Crystal & Symmetry & Functional & Result \\
\hline
Li3Cu4CrO8 & C2/m & r2SCAN+U & plasma frequency ωp 2.15 eV; rms band velocity at the Fermi level 2.75 ×10⁵ m/s; λ × ρ0 33.7 ×10⁻¹⁶ Ω m²; minimum plasma frequency 0.96 eV; highest plasma frequency ωp in any direction 2.86 eV; best-axis ρλ 20.9 ×10⁻¹⁶ Ω m² \\
Sc4HfRh5 & P4/mmm, no. 123 & r²SCAN & plasma frequency ωp 4.40 eV; rms band velocity at the Fermi level 4.90 ×10⁵ m/s; λ × ρ0 13.6 ×10⁻¹⁶ Ω m²; minimum plasma frequency 4.28 eV; highest plasma frequency ωp in any direction 4.46 eV; best-axis ρλ 13.0 ×10⁻¹⁶ Ω m² \\
La3Zn & Immm, no. 71 & r²SCAN & plasma frequency ωp 3.63 eV; rms band velocity at the Fermi level 3.89 ×10⁵ m/s; λ × ρ0 15.6 ×10⁻¹⁶ Ω m²; minimum plasma frequency 3.57 eV; highest plasma frequency ωp in any direction 3.68 eV; best-axis ρλ 15.1 ×10⁻¹⁶ Ω m² \\
Ba8IrO2 & C2/m, no. 12 & r2SCAN+rVV10 & plasma frequency ωp 1.28 eV; rms band velocity at the Fermi level 2.44 ×10⁵ m/s; λ × ρ0 78.7 ×10⁻¹⁶ Ω m²; minimum plasma frequency 0.95 eV; highest plasma frequency ωp in any direction 1.65 eV; best-axis ρλ 50.8 ×10⁻¹⁶ Ω m² \\
Pd14AgGe & Amm2 & r²SCAN & plasma frequency ωp 3.33 eV; rms band velocity at the Fermi level 2.36 ×10⁵ m/s; λ × ρ0 12.6 ×10⁻¹⁶ Ω m²; minimum plasma frequency 2.68 eV; highest plasma frequency ωp in any direction 3.75 eV; best-axis ρλ 10.0 ×10⁻¹⁶ Ω m² \\
MnZr6Cl15 & Im-3m, no. 229 & r2SCAN+rVV10 & plasma frequency ωp 0.19 eV; rms band velocity at the Fermi level 1.15 ×10⁵ m/s; transport spin polarization -100 % \\
Mn10Ge3Si3 & P-62m, no. 189 & r²SCAN & plasma frequency ωp 3.07 eV; rms band velocity at the Fermi level 3.55 ×10⁵ m/s; λ × ρ0 21.6 ×10⁻¹⁶ Ω m²; minimum plasma frequency 2.72 eV; highest plasma frequency ωp in any direction 3.68 eV; best-axis ρλ 15.3 ×10⁻¹⁶ Ω m² \\
La3Ni2Ru & P4/mmm, no. 123 & r²SCAN & plasma frequency ωp 3.85 eV; rms band velocity at the Fermi level 4.92 ×10⁵ m/s; λ × ρ0 17.2 ×10⁻¹⁶ Ω m²; minimum plasma frequency 3.65 eV; highest plasma frequency ωp in any direction 4.21 eV; best-axis ρλ 16.1 ×10⁻¹⁶ Ω m² \\
Ta8Nb & I4/mmm, no. 139 & r²SCAN & plasma frequency ωp 8.01 eV; rms band velocity at the Fermi level 5.95 ×10⁵ m/s; λ × ρ0 4.80 ×10⁻¹⁶ Ω m²; minimum plasma frequency 7.73 eV; highest plasma frequency ωp in any direction 8.54 eV; best-axis ρλ 4.14 ×10⁻¹⁶ Ω m² \\
BaRh3As2 & C2/m, no. 12 & r²SCAN & plasma frequency ωp 2.58 eV; rms band velocity at the Fermi level 2.99 ×10⁵ m/s; λ × ρ0 23.9 ×10⁻¹⁶ Ω m²; minimum plasma frequency 1.52 eV; highest plasma frequency ωp in any direction 3.09 eV; best-axis ρλ 16.9 ×10⁻¹⁶ Ω m² \\
Mg6GaBi3 & Pbam, no. 55 & r2SCAN+rVV10 & plasma frequency ωp 2.83 eV; rms band velocity at the Fermi level 7.08 ×10⁵ m/s; λ × ρ0 46.1 ×10⁻¹⁶ Ω m²; minimum plasma frequency 1.33 eV; highest plasma frequency ωp in any direction 4.34 eV; best-axis ρλ 21.0 ×10⁻¹⁶ Ω m² \\
La3CoIn & R-3c, no. 167 & r²SCAN & plasma frequency ωp 3.72 eV; rms band velocity at the Fermi level 4.27 ×10⁵ m/s; λ × ρ0 16.3 ×10⁻¹⁶ Ω m²; minimum plasma frequency 3.67 eV; highest plasma frequency ωp in any direction 3.80 eV; best-axis ρλ 15.9 ×10⁻¹⁶ Ω m² \\
MoNiRu2 & P4/mmm, no. 123 & r²SCAN & plasma frequency ωp 6.00 eV; rms band velocity at the Fermi level 5.70 ×10⁵ m/s; λ × ρ0 8.47 ×10⁻¹⁶ Ω m²; minimum plasma frequency 5.67 eV; highest plasma frequency ωp in any direction 6.16 eV; best-axis ρλ 7.91 ×10⁻¹⁶ Ω m² \\
Ce4UO10 & I4/m & r2SCAN+U & plasma frequency ωp 0.42 eV; rms band velocity at the Fermi level 0.40 ×10⁵ m/s; λ × ρ0 120 ×10⁻¹⁶ Ω m²; minimum plasma frequency 0.41 eV; highest plasma frequency ωp in any direction 0.45 eV; best-axis ρλ 109 ×10⁻¹⁶ Ω m² \\
Mg5Pd2Zn & Pbam & r²SCAN & plasma frequency ωp 5.88 eV; rms band velocity at the Fermi level 8.75 ×10⁵ m/s; λ × ρ0 13.2 ×10⁻¹⁶ Ω m²; minimum plasma frequency 5.73 eV; highest plasma frequency ωp in any direction 6.03 eV; best-axis ρλ 12.9 ×10⁻¹⁶ Ω m² \\
LaPdAuIn & R3m, no. 160 & r²SCAN & plasma frequency ωp 5.01 eV; rms band velocity at the Fermi level 6.08 ×10⁵ m/s; λ × ρ0 13.1 ×10⁻¹⁶ Ω m²; minimum plasma frequency 3.72 eV; highest plasma frequency ωp in any direction 5.55 eV; best-axis ρλ 11.4 ×10⁻¹⁶ Ω m² \\